Calculated properties

Calculations on a nickel-on-yttrium substitution (Ni$_{\mathrm{Y}}$) in cubic Y$_{2}$O$_{3}$ [Ia-3, #206] (charge 0, spin 1/2, on the Y site with 6 O at a mean 2.28 Å, about Ci symmetry, nucleus: Y with 6 O at 2.20 to 2.35 Å, 4.0 Å from the atom with the most spin, mean of 2 alike) with HSE06 (remark: hardly checked against measurements for such a metal; the isotropic part lacks core polarization) yield an isotropic part of the ⁸⁹Y hyperfine tensor of -0.95 MHz and an axial component b of the ⁸⁹Y hyperfine tensor (where A∥ = a + 2b) of -0.26 MHz.
Calculations on a tantalum-on-zirconium substitution neighboring an yttrium-on-zirconium substitution (Ta$_{\mathrm{Zr}}$–Y$_{\mathrm{Zr}}$) in monoclinic ZrO$_{2}$ [P2$_{1}$/c, #14] (charge +1, spin 1/2, about C1 symmetry, nucleus: Y with 7 O at 2.18 to 2.36 Å, part of the defect, 2.36 Å from the atom with the most spin) with PBEsol on HSE06 geometries (remark: the isotropic part lacks core polarization) yield an isotropic part of the ⁸⁹Y hyperfine tensor of 2.57 MHz and an axial component b of the ⁸⁹Y hyperfine tensor (where A∥ = a + 2b) of 0.05 MHz.
Calculations on an aluminum-on-hafnium substitution neighboring an yttrium-on-hafnium substitution (Al$_{\mathrm{Hf}}$–Y$_{\mathrm{Hf}}$) in baddeleyite-type HfO$_{2}$ (charge -1, spin 1/2, about C1 symmetry, nucleus: Y with 7 O at 2.14 to 2.53 Å, part of the defect, 2.53 Å from the atom with the most spin) with DD-PBE0 on HSE06 geometries (remark: this charge is never the stable one; the isotropic part lacks core polarization) yield an isotropic part of the ⁸⁹Y hyperfine tensor of -9.81 MHz and an axial component b of the ⁸⁹Y hyperfine tensor (where A∥ = a + 2b) of -2.11 MHz.
With DD-PBE0 on HSE06 geometries, we obtain for an yttrium-on-zirconium substitution neighboring the hydrogen interstitial (Y$_{\mathrm{Zr}}$–H$_{\mathrm{i}}$) in zircon (ZrSiO$_{4}$) (charge -1, spin 1/2, about C1 symmetry, nucleus: Y with 8 O at 2.22 to 2.50 Å, part of the defect, 3.74 Å from the atom with the most spin) (remark: hardly checked against measurements for such a metal; this charge is never the stable one; the isotropic part lacks core polarization) an isotropic part of the ⁸⁹Y hyperfine tensor of 0.11 MHz and an axial component b of the ⁸⁹Y hyperfine tensor (where A∥ = a + 2b) of -0.07 MHz.
Calculations on an yttrium substitutional (Y$_{\mathrm{C}}$) in cubic diamond (C) (charge +2, spin 3/2, about C3v symmetry, nucleus: Y with 12 C at 2.00 to 2.61 Å, part of the defect, 2.0 Å from the atom with the most spin) with HSE06 (remark: hardly checked against measurements for such a metal; the ground state is unsure; the orbital term is left out, and may be large; the isotropic part lacks core polarization) yield an isotropic part of the ⁸⁹Y hyperfine tensor of -188 MHz and an axial component b of the ⁸⁹Y hyperfine tensor (where A∥ = a + 2b) of 4.45 MHz.
With DD-PBE0 on HSE06 geometries, we obtain for an yttrium-on-zirconium substitution neighboring an oxygen vacancy (Y$_{\mathrm{Zr}}$–V$_{\mathrm{O}}$) in ordered Hf$_{0.5}$Zr$_{0.5}$O$_{2}$ [Pc, #7] (polar orthorhombic phase, Hf and Zr in alternate (001) planes, charge +2, spin 1/2, on the O site with 1 Hf and 2 Zr at a mean 2.11 Å, about C1 symmetry, nucleus: Y with 7 O at 2.18 to 2.79 Å, part of the defect, 2.35 Å from the atom with the most spin) (remark: the isotropic part lacks core polarization) an isotropic part of the ⁸⁹Y hyperfine tensor of 0.77 MHz and an axial component b of the ⁸⁹Y hyperfine tensor (where A∥ = a + 2b) of -0.66 MHz.
With DD-PBE0 on HSE06 geometries, we obtain for Y on Al's site next to Zn on Al's site in wurtzite AlN [P63mc] (charge 0, spin 1/2, about Cs symmetry, nucleus: Y with 5 N at 2.14 to 2.82 Å, part of the defect, 2.17 Å from the atom with the most spin) (remark: the isotropic part lacks core polarization) an isotropic part of the ⁸⁹Y hyperfine tensor of -10.4 MHz and an axial component b of the ⁸⁹Y hyperfine tensor (where A∥ = a + 2b) of -9.03 MHz.
With r2SCAN on HSE06 geometries, we obtain for a gallium-on-aluminum substitution neighboring an yttrium-on-aluminum substitution (Ga$_{\mathrm{Al}}$–Y$_{\mathrm{Al}}$) in alpha-Al$_{2}$O$_{3}$ (charge -1, spin 1/2, about C1 symmetry, nucleus: Y with 6 O at 2.03 to 2.34 Å, part of the defect, 2.75 Å from the atom with the most spin) (remark: this charge is never the stable one; the isotropic part lacks core polarization) an isotropic part of the ⁸⁹Y hyperfine tensor of -16.4 MHz and an axial component b of the ⁸⁹Y hyperfine tensor (where A∥ = a + 2b) of -2.05 MHz.